Calculated properties

The etch step (*O)SiF3 + CF4(g) → *OCF3 + SiF4(g) (CF4 breaking the last Si-O back bond; once the site has reacted with 2 HF) on amorphous SiO₂ surface bearing 4.1 OH per square nanometer (at the Si that starts bonded to F at 1.56, F at 1.57, F at 1.57 and O at 1.60 Å, whose 1.60 Å bond breaks, 1.45 nm² cell) was studied in HSE06-D3(BJ)//r²SCAN+rVV10 with a CCSD(T) cluster correction (remark: r2SCAN+rVV10 missed its lab check on barriers; one patch of a glass that a learned potential made; one site of one small amorphous model; the surface is metastable, as it has a lower form), where its E(TS) − E(adsorbed reactants) equals 3.05 eV, its energy of the transition state with respect to the infinitely separated reactants equals 2.87 eV, its transition-state energy relative to the adsorbed products equals 2.98 eV and its overall Ea (max. rise from any state to a later one, incl. desorption) equals 3.05 eV. The reaction SiH2Cl* → SiHCl* + H* (decomposition of an adsorbed fragment; the group's H moves to a surface Si atom that is three or more bonds from its site, and its Si atom bonds to a surface Si atom that is two bonds from its site) at the two atoms of one dimer (Si-SiH2Cl and Ge-Cl) on otherwise uncovered silicon (001) surface with 2×1 periodicity (2.36 nm² cell) was studied in r²SCAN+rVV10 (remark: this method missed its lab check on barriers; a bare dimer is flat rather than buckled in some state; a spin crossing wasn't calculated; its electronic state is in doubt), where its E_act equals 0.88 eV and its backward reaction barrier equals 1.54 eV. The reaction N-H* + ZrCl4 → N-ZrCl3* + HCl (first ligand exchange) on Si(100)-(2×1), with one NH2 and one H on each dimer, and every NH2 on the same side of the row (1.18 nm² cell) was studied in RPBE//r²SCAN+rVV10 (remark: r2SCAN+rVV10 missed its lab check on barriers; a higher saddle may lie on the way), where its E(TS) − E(adsorbed reactants) equals 0.72 eV, its barrier height measured from the separated reactants equals 0.47 eV, its reverse barrier (from an intermediate) equals 0.46 eV and its overall Ea (max. rise from any state to a later state, incl. desorption) equals 0.95 eV. Within RPBE//r²SCAN+rVV10, the ligand transfer F* + Sn(acac)2 → acac* + SnF(acac), which hands acac to a top Si atom (originally bonded to 3 N and 1 F) on (0001) face of beta-Si₃N₄ bearing 6.0 fluorine atoms and 6.0 NH per square nanometer (1.50 nm² cell) (remark: r2SCAN+rVV10 missed its lab check on barriers; a lower path may exist) is found to have a forward activation barrier starting from the adsorbed reactant of 2.82 eV, an ETS − E_separated reactants of 3.26 eV, an ETS − E_products(ads) of 1.63 eV and an overall activation barrier including product desorption (maximum energy increase from any state to a subsequent one) of 3.26 eV.